Computed values

A germanium-for-arsenic substitution (GeAs) in ordered Ba$_{0.5}$Ca$_{0.5}$As (P$\bar{6}$m2) (1-in-16 replacement) was studied in HSE06 (remark: doubtful: the moment doesn't fit the electron count, so bands are partly filled on this k-mesh), where its computed energy gap between occupied and unoccupied states equals 0.000 eV, its net spin magnetization integrated over the cell equals 1.493 μB and its largest atomic spin magnetic moment equals 0.275 μB.
Within PBEsol, neutral interstitial arsenic (As$_{\mathrm{i}}$) in Nowotny–Juza LiZnAs (48 atoms per supercell) is found to have a computed energy gap between occupied and unoccupied states of 0.000 eV.
A neutral Se vacancy in HfH2Se2 (P-1) (35-atom cell) was studied in vdW-DF-cx, where its computed energy gap between occupied and unoccupied states equals 0.000 eV.
A nitrogen-for-oxygen substitution (N$_{\mathrm{O}}$) (next to 1 V) in CaV$_{2}$O$_{5}$ (Pmmn) (1-in-20 replacement) was studied in PBEsol (remark: not the ground state), where its computed energy gap between occupied and unoccupied states equals 0.088 eV.